bare monoclinic HfO2(-111), band of the antisymmetric deformation of CH3 bonded to Si (mixed with the umbrella of CH3 bonded to N; 4 modes per cell) at the reacting site after the step SiMe2(NMe2)2 → SiMe2(NMe2)* + NMe2*, 1.3 nm² cell
functional: r2SCAN+rVV10
remark: such values missed their lab check in r2SCAN+rVV10; the product may have lower forms
harmonic band position averaged over modes with intensities as weights: 1442 cm^-1
harmonic frequency with H replaced by D: 1040 cm^-1

α-cristobalite SiO2(101) with 4.9 single silanols per nm², gain peak (mostly the O-H stretch of hydrogen-bonded OH bonded to Si; the higher in wavenumber of 2 such) in the infrared difference spectrum (after less before, reacting groups only, field normal to the surface, 20 cm-1 line width) of the step Sn-O-H* + HfCl4 → Sn-O-HfCl3* + HCl (earlier: SnCl4 binds at O-H and loses Cl as HCl, then H2O replaces the grafted group's Cl with OH, releasing HCl (three times)), 1.6 nm² cell
functional: r2SCAN+rVV10
remark: such values missed their lab check in r2SCAN+rVV10; the product may have lower forms
harmonic wavenumber: 3672 cm^-1

otherwise hydrogen-saturated 2×1 silicon (001) surface, band of the rock of GeH3 bonded to Ge (mixed with the rock of GeH3 bonded to Si; 2 modes per cell) at the reacting site after the step Ge2H6(g) → GeH3* + GeH3* (at the two atoms of one dimer (bare Si and bare Ge)), simulation cell of 2.4 nm²
functional: rev-vdW-DF2
remark: the product may have lower forms
harmonic band position averaged over modes with intensities as weights: 438 cm^-1

amorphous Si3N4 with 4.3 NH2 and 4.3 NH per nm², band of the wag of NH2 bonded to Si (one mode per cell) at the reacting site before the step N-H* + SiMe3(NMe2) → N-SiMe3* + HNMe2, 1.2 nm² cell
functional: PBEsol
remark: such values missed their lab check in r2SCAN+rVV10; one small patch, and a learned potential made the glass; less sure, as it couples to atoms that were held
harmonic wavenumber: 667 cm^-1